First-principles data

triclinic NaSb3O4I2 (P1, No. 1) by DD-RSH-CAM with spin-orbit coupling => calculated bandgap 3.60 eV
SrSnS2 (Fd-3m) by DFT (r2SCAN) => net magnetization 0.00 μB/atom